Relaxed structures from a DFT study of these cases:
- a Si vacancy with added H near the interface of nitrided SiO2 on 4H-SiC(11-20)
- a Si vacancy near the interface of nitrided SiO2 on 4H-SiC(11-20)

They can include metastable forms and reference structures, such as a clean host or a free molecule. Learned potentials proposed many of the starting structures, and made any amorphous part.

A periodic cell (C68H5N12O60Si106, charge -1, net moment 2 μB), relaxed in r2SCAN:
251
Lattice="10.6618 0 0 0 10.0772 0 0.2082 1.0451 27.3764" pbc="T T T"
Si 2.631 0.171 0.597
C 2.719 2.132 0.559
Si 0.943 2.882 0.635
Si 8.011 0.403 0.727
Si 9.946 5.387 0.681
Si 6.193 7.818 0.71
C 6.298 9.692 0.698
Si 6.262 2.855 0.782
N 0.872 4.645 0.848
Si 4.583 5.288 0.777
Si 0.932 7.842 0.77
N 1 9.606 0.845
N 7.848 2.154 0.904
N 6.208 4.608 0.893
N 4.618 7.041 0.901
N 10.005 7.139 0.893
C 0.035 2.13 2.128
C 8.929 4.67 2.12
C 7.2 7.174 2.147
C 3.613 9.661 2.123
Si 0.07 0.24 2.169
Si 5.371 0.266 2.199
C 5.342 2.149 2.241
Si 3.577 2.747 2.202
Si 8.906 2.779 2.175
C 3.577 4.644 2.215
Si 1.814 5.275 2.203
Si 7.159 5.286 2.197
C 1.869 7.156 2.216
Si 3.641 7.755 2.207
Si 8.975 7.801 2.179
C 8.957 9.703 2.153
Si 2.713 0.221 3.711
Si 8.063 0.251 3.735
C 2.687 2.12 3.722
C 8.058 2.154 3.746
Si 0.912 2.754 3.723
C 0.929 4.647 3.743
Si 9.816 5.285 3.727
C 9.824 7.187 3.744
Si 6.293 7.801 3.732
C 0.932 9.689 3.735
C 6.28 9.694 3.723
Si 6.265 2.77 3.763
C 6.279 4.664 3.754
Si 4.489 5.277 3.762
C 4.511 7.178 3.76
Si 0.951 7.796 3.754
Si 0.054 0.242 5.283
Si 5.388 0.242 5.272
C 0.043 2.136 5.27
C 5.375 2.138 5.283
Si 3.593 2.754 5.276
Si 8.932 2.764 5.291
C 3.598 4.644 5.285
C 8.933 4.654 5.269
Si 1.82 5.276 5.286
Si 7.158 5.286 5.291
C 1.835 7.173 5.282
C 7.169 7.18 5.269
Si 3.614 7.799 5.29
Si 8.944 7.803 5.286
C 3.607 9.688 5.258
C 8.938 9.692 5.274
C 2.709 2.136 6.814
C 8.041 2.14 6.824
Si 0.933 2.76 6.819
Si 6.264 2.765 6.825
C 0.935 4.648 6.818
C 6.269 4.654 6.821
Si 4.491 5.28 6.827
Si 9.823 5.283 6.82
C 4.498 7.176 6.82
C 9.829 7.178 6.816
Si 0.943 7.799 6.821
Si 6.274 7.802 6.813
C 0.94 9.689 6.821
C 6.271 9.69 6.805
Si 2.715 10.32 6.815
Si 8.048 10.323 6.822
C 5.375 2.14 8.349
C 1.834 7.176 8.344
C 7.162 7.18 8.336
Si 5.383 10.323 8.348
C 10.706 2.136 8.353
Si 3.599 2.763 8.366
Si 8.929 2.761 8.373
C 3.602 4.651 8.356
C 8.933 4.65 8.354
Si 1.825 5.28 8.361
Si 7.158 5.287 8.363
Si 3.609 7.801 8.363
Si 8.938 7.8 8.36
C 3.604 9.691 8.35
C 8.936 9.69 8.357
Si 10.712 10.32 8.373
C 2.704 2.137 9.902
C 8.038 2.138 9.91
Si 0.926 2.757 9.904
Si 6.262 2.774 9.891
C 0.933 4.645 9.889
C 6.272 4.655 9.89
Si 4.498 5.283 9.9
Si 9.817 5.278 9.906
C 4.504 7.181 9.892
C 9.832 7.173 9.879
Si 0.941 7.796 9.884
Si 6.281 7.805 9.886
C 0.94 9.687 9.913
C 6.271 9.693 9.872
Si 2.713 10.321 9.904
Si 8.051 10.32 9.912
C 10.705 2.129 11.437
C 5.371 2.177 11.413
C 8.925 4.638 11.444
C 3.611 4.653 11.423
Si 1.831 5.274 11.426
C 1.83 7.181 11.395
C 7.21 7.161 11.357
Si 3.616 7.81 11.432
Si 8.969 7.797 11.441
C 3.603 9.705 11.442
C 8.942 9.69 11.444
Si 5.381 10.347 11.392
Si 3.585 2.774 11.45
Si 8.919 2.751 11.471
Si 7.15 5.288 11.45
Si 10.717 10.309 11.479
H 6.728 7.518 12.278
C 6.287 9.957 12.931
C 2.667 2.149 13.032
C 8.029 2.141 13.048
Si 0.892 2.727 13.011
Si 6.252 2.795 12.992
C 0.934 4.632 12.967
C 6.273 4.687 13.018
Si 4.485 5.284 12.995
Si 9.838 5.291 12.969
C 4.343 7.118 12.994
C 9.885 7.175 12.957
Si 0.984 7.788 12.97
Si 2.708 10.341 13.003
Si 8.09 10.287 13.033
C 0.958 9.677 13.072
N 2.013 7.115 14.24
N 10.589 2 14.322
N 5.215 2.191 14.279
N 3.492 4.623 14.312
Si 1.894 5.372 14.404
N 9.023 9.58 14.362
Si 5.342 10.508 14.392
Si 9.01 2.781 14.547
Si 3.633 2.888 14.471
Si 7.255 5.452 14.498
N 7.385 7.11 14.481
Si 3.601 7.844 14.497
Si 8.902 7.785 14.484
C 3.657 9.707 14.487
C 9.026 4.662 14.555
Si 10.599 10.324 14.56
H 3.136 10.066 15.385
O 6.341 10.159 15.6
O 0.964 5.116 15.734
O 9.827 7.138 15.733
H 8.437 2.264 15.81
O 6.455 4.803 15.783
Si 10.025 5.517 15.899
O 4.147 7.324 15.934
O 3.124 2.515 15.998
O 0.466 9.905 16.081
O 4.162 4.667 17.138
Si 5.759 5.004 17.195
Si 6.422 9.998 17.167
Si 3.337 3.312 17.408
O 9.57 5.066 17.401
Si 4.676 7.563 17.431
O 5.188 9.08 17.65
O 7.818 9.338 17.578
O 5.875 6.523 17.732
Si 0.557 9.955 17.706
O 6.432 1.372 17.834
O 0.422 1.423 18.142
O 1.912 3.578 18.099
O 1.98 9.398 18.249
O 6.406 3.977 18.266
O 4.219 2.476 18.501
O 3.488 7.312 18.508
O 10.111 9.14 18.59
Si 5.826 2.547 18.724
Si 0.955 2.655 19.014
Si 9.892 5.017 18.973
Si 8.552 9.281 19.004
O 0.458 6.03 19.323
Si 2.773 8.494 19.336
O 10.328 3.529 19.444
O 7.908 8.023 19.795
O 8.639 5.486 19.906
O 8.277 10.581 19.952
O 3.942 9.34 20.067
O 6.293 2.324 20.246
O 1.821 2.154 20.286
O 1.809 7.902 20.505
Si 0.68 6.782 20.739
Si 8.452 6.86 20.759
Si 7.212 1.2 20.96
O 9.918 7.394 21.235
Si 4.567 9.784 21.478
O 6.155 10.141 21.471
Si 2.357 1.83 21.754
O 3.754 1.041 21.871
O 1.056 5.713 21.909
O 7.48 6.625 22.026
O 8.066 1.957 22.121
O 1.179 0.969 22.477
O 4.306 8.582 22.533
O 2.644 3.167 22.631
O 9.693 4.115 22.645
O 7.013 4.218 22.935
Si 8.336 3.275 23.03
Si 0.19 5.157 23.162
Si 6.851 5.797 23.28
O 5.313 6.306 23.546
Si 4.945 7.881 23.834
O 10.185 6.368 23.974
O 6.397 8.533 24.054
Si 1.026 10.84 24.071
Si 2.315 3.39 24.198
O 1.204 4.544 24.255
O 10.138 10.715 24.441
O 1.914 9.583 24.523
O 8.593 2.789 24.564
O 7.694 5.986 24.662
O 1.649 2.056 24.825
O 8.889 8.261 25.048
O 7.562 10.526 25.01
O 3.604 3.743 25.087
Si 9.1 6.661 25.113
O 4.012 8.218 25.131
Si 8.898 1.335 25.191
Si 7.433 8.937 25.196
Si 2.855 9.169 25.77
Si 4.041 3.994 26.62
O 9.535 6.123 26.577
O 6.905 8.402 26.619
O 3.394 10.49 26.611
O 9.168 1.32 26.778
O 5.594 3.476 26.826
H 0.409 3.618 26.775
O 4.11 5.623 26.84
O 1.888 8.366 26.792
H 5.967 11.084 27.184

A periodic cell (C68H5N12O60Si106, charge +2, net moment 1 μB), relaxed in r2SCAN:
251
Lattice="10.6618 0 0 0 10.0772 0 0.2082 1.0451 27.3764" pbc="T T T"
Si 2.636 0.175 0.597
C 2.726 2.137 0.57
Si 0.951 2.889 0.637
Si 8.017 0.417 0.716
Si 9.943 5.393 0.67
Si 6.198 7.825 0.714
C 6.304 9.699 0.715
Si 6.268 2.864 0.792
Si 4.586 5.295 0.779
Si 0.934 7.848 0.774
N 7.852 2.164 0.929
N 6.209 4.616 0.915
N 0.87 4.651 0.86
N 4.624 7.046 0.919
N 10.007 7.143 0.911
N 1.006 9.611 0.864
C 0.044 2.138 2.146
C 8.933 4.679 2.134
C 3.619 9.668 2.143
Si 0.076 0.249 2.175
Si 5.377 0.273 2.21
Si 3.583 2.752 2.205
Si 8.914 2.789 2.184
C 3.58 4.65 2.229
Si 1.815 5.282 2.204
Si 7.164 5.295 2.205
C 1.871 7.163 2.235
C 7.202 7.183 2.172
Si 3.643 7.762 2.211
Si 8.977 7.809 2.185
C 8.962 9.712 2.162
C 5.349 2.156 2.264
Si 2.72 0.229 3.716
Si 8.071 0.259 3.74
C 2.697 2.128 3.744
Si 0.921 2.762 3.727
Si 9.821 5.294 3.729
Si 6.295 7.808 3.743
C 8.067 2.161 3.771
Si 6.274 2.777 3.773
C 0.933 4.654 3.761
C 6.284 4.671 3.779
Si 4.493 5.283 3.763
C 4.515 7.185 3.779
C 9.826 7.196 3.769
Si 0.954 7.804 3.76
C 0.939 9.697 3.759
C 6.288 9.7 3.755
Si 0.062 0.252 5.293
Si 5.395 0.25 5.291
C 0.054 2.144 5.296
C 5.386 2.144 5.316
Si 3.603 2.76 5.281
Si 8.943 2.773 5.299
C 3.604 4.65 5.304
C 8.94 4.663 5.294
Si 1.826 5.283 5.288
Si 7.165 5.292 5.3
C 1.837 7.181 5.308
C 7.172 7.188 5.308
Si 3.616 7.807 5.29
Si 8.947 7.812 5.299
C 3.616 9.696 5.288
C 8.945 9.7 5.304
C 2.723 2.143 6.844
Si 0.945 2.768 6.825
Si 6.278 2.77 6.839
C 0.943 4.656 6.842
Si 4.497 5.284 6.826
Si 9.832 5.291 6.825
C 4.499 7.182 6.841
Si 0.943 7.808 6.828
Si 6.273 7.809 6.829
Si 2.723 10.33 6.823
Si 8.062 10.333 6.838
C 8.056 2.149 6.859
C 6.277 4.661 6.854
C 9.829 7.187 6.855
C 0.948 9.697 6.855
C 6.281 9.696 6.863
Si 3.596 7.808 8.348
C 0.063 2.145 8.387
C 5.39 2.144 8.394
Si 3.61 2.768 8.374
Si 8.95 2.771 8.384
C 3.61 4.656 8.375
C 8.948 4.66 8.387
Si 1.83 5.286 8.364
Si 7.174 5.282 8.375
C 1.821 7.184 8.378
C 7.174 7.182 8.398
Si 8.949 7.812 8.382
C 3.611 9.697 8.393
C 8.949 9.699 8.403
Si 0.067 10.332 8.389
Si 5.385 10.336 8.381
C 2.728 2.145 9.943
Si 0.945 2.766 9.919
Si 6.285 2.768 9.912
C 0.95 4.657 9.919
C 6.283 4.652 9.924
Si 4.505 5.277 9.889
Si 9.832 5.286 9.919
C 4.502 7.184 9.883
Si 0.942 7.807 9.909
Si 6.248 7.821 9.871
Si 2.733 10.336 9.927
Si 8.074 10.34 9.932
C 8.062 2.149 9.952
C 9.801 7.188 9.957
C 0.95 9.694 9.969
C 6.297 9.696 9.982
C 3.644 4.66 11.439
Si 1.855 5.274 11.437
C 1.867 7.188 11.428
Si 3.628 7.824 11.38
Si 5.395 10.386 11.45
C 10.732 2.141 11.477
C 5.411 2.165 11.48
Si 3.607 2.774 11.476
Si 8.954 2.762 11.492
C 8.954 4.655 11.479
Si 7.167 5.213 11.468
C 7.064 7.141 11.547
Si 8.944 7.825 11.504
C 3.659 9.706 11.512
C 8.904 9.707 11.517
Si 10.738 10.325 11.521
C 6.035 7.509 12.425
C 4.749 7.152 12.888
Si 0.933 2.744 13.038
Si 6.297 2.784 13.039
C 0.975 4.65 12.996
Si 4.541 5.233 12.981
Si 9.88 5.292 12.992
C 9.895 7.188 13.007
Si 1.043 7.808 12.992
C 2.713 2.162 13.071
C 8.069 2.158 13.097
C 6.325 4.651 13.061
C 0.989 9.691 13.12
O 6.367 10.058 13.121
Si 2.754 10.362 13.055
Si 8.138 10.369 13.084
N 2.171 7.119 14.177
N 5.284 2.19 14.345
N 3.561 4.642 14.312
N 10.624 2.029 14.351
Si 1.964 5.392 14.413
Si 3.746 7.834 14.398
N 9.011 9.614 14.409
Si 3.677 2.897 14.509
N 7.448 7.101 14.55
Si 9.03 7.832 14.533
C 3.79 9.692 14.468
Si 9.059 2.8 14.594
C 9.067 4.689 14.586
Si 7.299 5.34 14.553
Si 10.651 10.366 14.604
Si 5.464 10.548 14.612
H 6.749 7.524 15.152
H 3.287 9.943 15.418
O 1.021 5.186 15.735
O 6.446 4.881 15.836
O 9.867 7.164 15.779
O 4.409 7.257 15.751
H 8.472 2.289 15.852
O 3.118 2.546 15.996
Si 10.085 5.53 15.954
O 0.528 9.923 16.073
Si 6.345 10.117 16.843
O 4.123 4.701 17.136
Si 5.711 5.051 17.26
Si 4.666 7.619 17.328
O 7.712 9.415 17.342
Si 3.292 3.34 17.431
O 9.57 5.045 17.392
O 5.13 9.169 17.363
O 6.336 1.508 17.486
O 5.839 6.588 17.749
Si 0.53 10.006 17.721
O 0.33 1.471 18.113
O 1.854 3.585 18.08
O 3.368 7.407 18.243
O 6.369 4.007 18.279
O 1.947 9.523 18.315
O 10.011 9.132 18.401
O 4.184 2.479 18.471
Si 5.798 2.533 18.622
Si 8.448 9.283 18.813
Si 0.904 2.667 19.03
Si 9.867 5.03 18.993
O 0.431 6.051 19.274
Si 2.77 8.51 19.284
O 10.284 3.545 19.458
O 7.845 8.005 19.594
O 8.217 10.568 19.775
O 8.594 5.517 19.862
O 4.064 9.18 19.98
O 6.266 2.203 20.098
O 1.78 2.153 20.27
O 1.818 7.893 20.43
Si 0.642 6.822 20.693
Si 8.401 6.923 20.674
Si 7.216 1.154 20.879
O 9.874 7.482 21.108
Si 4.602 9.721 21.416
O 6.19 10.091 21.425
O 3.751 0.98 21.681
Si 2.369 1.794 21.724
O 0.999 5.755 21.853
O 8.068 1.971 21.989
O 7.452 6.697 21.955
O 1.207 0.937 22.466
O 4.307 8.579 22.516
O 2.721 3.103 22.613
O 9.712 4.097 22.594
O 7.039 4.251 22.817
Si 8.335 3.273 22.945
Si 0.189 5.152 23.125
Si 6.857 5.819 23.213
O 5.316 6.305 23.503
Si 4.939 7.872 23.825
O 10.191 6.349 23.96
O 6.387 8.524 24.063
Si 1.024 10.84 24.066
Si 2.345 3.376 24.166
O 1.249 4.543 24.169
O 10.131 10.73 24.421
O 8.545 2.768 24.479
O 1.899 9.583 24.541
O 7.702 5.979 24.599
O 1.65 2.063 24.805
O 8.886 8.25 25.04
O 7.555 10.515 25.016
O 3.612 3.739 25.089
Si 9.098 6.65 25.09
O 4.002 8.21 25.12
Si 8.88 1.344 25.16
Si 7.432 8.927 25.197
Si 2.854 9.163 25.77
Si 4.048 3.997 26.616
O 9.525 6.126 26.572
O 6.918 8.4 26.635
O 3.397 10.483 26.625
O 9.154 1.365 26.755
O 5.599 3.479 26.846
H 0.41 3.619 26.784
O 1.899 8.363 26.812
O 4.113 5.625 26.852
H 5.966 11.09 27.204

A periodic cell (C68H5N12O60Si106, charge +1), relaxed in r2SCAN:
251
Lattice="10.6618 0 0 0 10.0772 0 0.2082 1.0451 27.3764" pbc="T T T"
Si 2.64 0.178 0.607
C 2.729 2.139 0.572
Si 0.953 2.89 0.643
Si 8.021 0.416 0.725
Si 9.95 5.395 0.678
Si 6.203 7.826 0.726
C 6.308 9.699 0.721
Si 6.27 2.864 0.795
Si 4.59 5.296 0.787
Si 0.939 7.849 0.781
N 7.855 2.164 0.924
N 6.214 4.616 0.914
N 0.876 4.652 0.861
N 4.628 7.048 0.922
N 10.012 7.144 0.911
N 1.01 9.613 0.865
C 0.046 2.138 2.145
C 8.937 4.678 2.133
C 3.623 9.668 2.145
Si 0.08 0.248 2.181
Si 5.381 0.273 2.221
Si 3.586 2.753 2.212
Si 8.916 2.788 2.186
C 3.585 4.651 2.232
Si 1.82 5.282 2.211
Si 7.168 5.295 2.211
C 1.877 7.163 2.235
C 7.207 7.183 2.176
Si 3.649 7.762 2.221
Si 8.982 7.809 2.192
C 8.966 9.712 2.164
C 5.352 2.156 2.263
Si 2.724 0.228 3.725
Si 8.074 0.258 3.747
C 2.699 2.127 3.743
Si 0.922 2.761 3.732
Si 9.825 5.293 3.734
C 8.068 2.16 3.766
Si 6.276 2.776 3.777
C 0.938 4.654 3.761
C 6.289 4.671 3.778
Si 4.497 5.284 3.772
C 4.52 7.185 3.785
C 9.832 7.195 3.768
Si 0.96 7.803 3.767
Si 6.301 7.808 3.758
C 0.942 9.696 3.758
C 6.29 9.7 3.762
Si 0.063 0.249 5.297
Si 5.397 0.248 5.308
C 0.054 2.142 5.291
C 5.386 2.144 5.311
Si 3.604 2.76 5.286
Si 8.943 2.77 5.3
C 3.609 4.65 5.306
C 8.943 4.661 5.289
Si 1.831 5.282 5.294
Si 7.168 5.293 5.306
C 1.845 7.18 5.307
C 7.177 7.189 5.316
Si 3.625 7.806 5.305
Si 8.952 7.81 5.304
C 3.618 9.695 5.289
C 8.946 9.698 5.301
C 2.72 2.143 6.838
C 8.051 2.144 6.846
Si 0.944 2.765 6.827
Si 6.274 2.768 6.84
C 0.947 4.653 6.839
C 6.281 4.662 6.85
Si 4.502 5.287 6.835
Si 9.836 5.287 6.826
C 9.839 7.182 6.848
Si 0.954 7.805 6.835
C 0.949 9.694 6.85
Si 2.726 10.327 6.831
Si 8.056 10.327 6.841
C 4.509 7.183 6.85
Si 6.285 7.81 6.858
C 6.279 9.696 6.877
C 5.382 2.143 8.379
C 10.715 2.14 8.375
Si 3.607 2.769 8.375
Si 8.939 2.762 8.376
C 3.615 4.658 8.376
C 8.945 4.651 8.373
Si 1.838 5.285 8.366
Si 7.174 5.295 8.377
C 1.846 7.18 8.373
C 7.179 7.193 8.422
Si 3.623 7.81 8.376
Si 8.955 7.803 8.382
C 3.611 9.699 8.389
C 8.94 9.691 8.393
Si 5.385 10.329 8.424
Si 10.718 10.324 8.386
C 2.711 2.149 9.927
C 8.04 2.132 9.924
Si 0.933 2.759 9.91
Si 6.266 2.777 9.894
C 0.952 4.648 9.913
C 6.285 4.66 9.907
Si 4.512 5.296 9.897
Si 9.838 5.263 9.905
C 4.531 7.19 9.909
C 9.845 7.159 9.923
Si 0.974 7.799 9.907
C 0.944 9.688 9.942
Si 2.721 10.33 9.922
Si 8.045 10.319 9.927
Si 6.293 7.815 9.973
C 6.27 9.706 10.035
C 5.364 2.21 11.42
C 3.637 4.691 11.444
Si 1.855 5.284 11.431
Si 7.173 5.255 11.439
C 1.901 7.19 11.427
Si 8.971 7.776 11.448
C 10.704 2.122 11.456
Si 8.919 2.716 11.464
Si 3.584 2.801 11.457
C 8.941 4.613 11.458
Si 3.712 7.824 11.452
C 3.593 9.712 11.48
C 8.934 9.662 11.458
Si 10.721 10.306 11.491
C 7.155 7.161 11.576
Si 5.343 10.421 11.582
C 6.451 7.619 12.855
C 2.671 2.163 13.041
Si 0.899 2.729 13.014
Si 6.238 2.774 12.972
C 0.959 4.633 12.986
C 6.293 4.632 12.999
Si 4.541 5.324 12.981
Si 9.871 5.251 12.954
C 9.926 7.143 12.973
C 4.852 7.247 12.971
Si 1.059 7.798 12.972
Si 8.094 10.211 13.018
Si 2.686 10.352 13.01
C 7.984 2.053 13.051
C 0.946 9.676 13.087
N 7.24 7.141 14.143
Si 5.306 10.544 14.136
N 2.172 7.124 14.173
N 10.576 1.998 14.325
N 5.228 2.224 14.291
N 3.534 4.672 14.299
Si 7.243 5.264 14.431
Si 1.931 5.409 14.398
Si 8.987 7.818 14.391
Si 3.76 7.85 14.403
N 9.032 9.552 14.36
C 3.678 9.704 14.439
Si 8.984 2.713 14.541
Si 3.638 2.922 14.462
C 9 4.627 14.532
Si 10.631 10.332 14.572
H 6.689 7.514 14.923
O 6.383 10.016 15.27
H 3.254 10.032 15.398
O 0.916 5.265 15.695
H 8.418 2.239 15.82
O 6.451 5.044 15.801
O 9.498 7.073 15.75
O 4.373 7.329 15.814
Si 9.962 5.479 15.914
O 3.079 2.584 15.963
O 0.486 9.898 16.067
Si 6.431 10.06 16.9
O 4.139 4.716 17.12
Si 5.717 5.09 17.236
O 6.401 1.49 17.436
Si 3.314 3.346 17.393
O 9.54 5.009 17.392
Si 4.681 7.658 17.372
O 7.788 9.39 17.427
O 5.183 9.193 17.453
Si 0.545 10.005 17.707
O 5.842 6.602 17.788
O 0.361 1.475 18.098
O 1.895 3.595 18.091
O 6.41 4 18.185
O 3.405 7.418 18.316
O 1.971 9.527 18.291
O 4.232 2.471 18.405
Si 5.847 2.524 18.545
O 10.073 9.129 18.472
Si 8.51 9.27 18.881
Si 0.937 2.667 19.018
Si 9.867 5.016 18.984
O 0.422 6.053 19.268
Si 2.767 8.536 19.301
O 10.316 3.541 19.457
O 7.874 7.998 19.646
O 8.274 10.557 19.839
O 8.604 5.494 19.879
O 6.318 2.215 20.032
O 4.024 9.25 20.017
O 1.807 2.144 20.265
O 1.804 7.907 20.436
Si 0.649 6.813 20.691
Si 8.415 6.895 20.701
Si 7.229 1.178 20.873
O 9.885 7.452 21.144
Si 4.6 9.763 21.441
O 6.185 10.134 21.426
Si 2.369 1.817 21.735
O 3.766 1.024 21.751
O 1.016 5.744 21.852
O 8.057 1.999 21.998
O 7.457 6.681 21.976
O 1.206 0.954 22.468
O 4.321 8.601 22.526
O 2.689 3.141 22.614
O 9.702 4.118 22.604
O 7.024 4.252 22.855
Si 8.331 3.287 22.963
Si 0.189 5.167 23.128
Si 6.854 5.823 23.24
O 5.315 6.318 23.52
Si 4.946 7.889 23.835
O 10.19 6.371 23.953
O 6.398 8.531 24.068
Si 1.028 10.85 24.068
Si 2.335 3.396 24.176
O 1.234 4.559 24.19
O 10.135 10.735 24.423
O 8.558 2.776 24.491
O 1.907 9.595 24.54
O 7.706 5.99 24.619
O 1.648 2.075 24.807
O 8.893 8.262 25.049
O 7.559 10.524 25.016
O 3.607 3.753 25.092
Si 9.107 6.662 25.098
O 4.007 8.225 25.126
Si 8.887 1.348 25.17
Si 7.438 8.936 25.207
Si 2.856 9.175 25.777
Si 4.048 4.002 26.623
O 9.542 6.131 26.571
O 6.921 8.407 26.64
O 3.4 10.494 26.625
O 9.159 1.361 26.761
O 5.6 3.483 26.844
H 0.416 3.623 26.786
O 1.899 8.371 26.809
O 4.117 5.63 26.855
H 5.967 11.091 27.212
